hydroxylated α-cristobalite SiO2(101) (single silanols, 4.9 OH/nm²), band of the O-H stretch of hydrogen-bonded OH bonded to Si (the lower in wavenumber of 2 such; one mode per cell) at the reacting site after the step O-SiMe3* + SiH2(NEt2)2 → O-SiH2(NEt2)* + SiMe3(NEt2) (earlier: SiMe3(NMe2) binds at O-H and loses NMe2 as HNMe2), simulation cell of 1.6 nm² by PBEsol (remark: such values missed their lab check in r2SCAN+rVV10; the product may have lower forms) => band position (harmonic approximation) 2463 1/cm